{"formula": "monoclinic ordered Sc0.5In0.375Al0.125N", "sg": "Pm, No. 6", "case": "neutral N_i, 32-site supercell, all Δμ = 0 relative to the elemental phases", "xc": "LDA", "remark": "doubtful: it includes the strain energy of another functional's geometry", "E_f [eV]": 1.9}
{"formula": "triclinic SnGe4Si", "sg": "P1, No. 1", "case": "neutral Ge_Si (next to 2 Ge and 2 Sn), 24-site supercell, all Δμ = 0 relative to the elemental phases", "xc": "HSE06", "remark": "doubtful: it includes the strain energy of another functional's geometry", "E_f [eV]": -0.1}
{"formula": "Zn7S5Se2", "sg": "Imm2", "case": "neutral Se vacancy, 28-atom cell, from the pure elements", "xc": "r2SCAN", "E_f [eV]": 4.0}
{"formula": "Ag7Te3Se", "sg": "Cm", "case": "neutral Te-on-Ag antisite (site 2 of 5), 33-atom cell, from the pure elements", "xc": "OFR2", "remark": "doubtful: it includes the strain energy of another functional's geometry", "E_f [eV]": 1.1}